Calculated properties

We ran r2SCAN on Hf3Rh5/InGaP2(110) and found that its interface energy per unit area is 0.32 J/m^2.

When YIr2/BP(001) is calculated with r2SCAN, the interface energy per unit area is 1.19 J/m^2.